VPd12Te3 (vanadium palladium telluride) (space group P4/mmm, tetragonal) / r²SCAN / electronic density of states N(EF) with SO coupling 0.93 per eV per atom
Ag-Zn-Al compound Ag8ZnAl4 (space group C2/m, monoclinic) / r²SCAN / reflectivity at 450 nm 68 % / reflectivity at 550 nm 70 % / reflectivity at 633 nm 71 % / reflectivity at 650 nm 71 %
Cs3NaNp2S6 (cesium sodium neptunium sulfide) (space group C2/m, monoclinic) / r²SCAN+rVV10 / me* 14.00 m_0
Cs4VPo4 (space group P42/nmc, tetragonal) / r²SCAN+rVV10 / ⟨q_Bader⟩(Cs) 0.75 e / ⟨q_Bader⟩(V) 1.10 e / ⟨q_Bader⟩(Po) -1.03 e
InBrF2 (space group C2/m, monoclinic) / r²SCAN+rVV10 / nearest-neighbour In–F distance 2.11 Å / nearest-neighbour In–Br distance 2.62 Å
FeRuP (iron ruthenium phosphide) (space group Pnma, orthorhombic) / r²SCAN (remark: metallic, and in good metals electrons carry most of the heat) / B/G 2.03 / speed of longitudinal sound waves 6.35 km/s / shear-wave speed cs 3.46 km/s / mean sound speed 3.86 km/s / Debye temperature TD 505 K / minimum phonon thermal conductivity 1.4 W/m-K
Zr-Mn-Fe compound Zr2MnFe (space group P4/mmm, tetragonal) / r²SCAN / V/N 17.7 Å³ per atom
ordered Sr0.5Ca0.5Ni (space group Amm2, orthorhombic) / r²SCAN / mean Sr Bader volume 21.9 Å3 / mean Ca Bader volume 16.8 Å3 / mean Ni Bader volume 28.5 Å3
Rb2Ce2VSe6 (rubidium cerium vanadium selenide) (space group C2/m, monoclinic) / HSE / calculated smallest valence-to-conduction band separation at the same k-point 0.25 eV
KNa2UF6 (potassium sodium uranium fluoride) (space group R3, rhombohedral) / r²SCAN+U / effective mass of electrons in the (001) plane 0.66 m_0 / c-axis electron effective mass 0.55 m_0
Hf-Co-Ni compound Hf2CoNi (space group Fm-3m, cubic) / r²SCAN / imaginary part of the interband dielectric function at 0.5 eV 66 / imaginary part of the interband dielectric function at 0.75 eV 46 / imaginary part of the interband dielectric function at 1 eV 25 / imaginary part of the interband dielectric function at 1.25 eV 19 / imaginary part of the interband dielectric function at 1.5 eV 14 / imaginary part of the interband dielectric function at 2 eV 15
Cs2Ac2NpS6 (cesium actinium neptunium sulfide) (space group C2/m, monoclinic) / r²SCAN+rVV10 / magnetization 0.089 T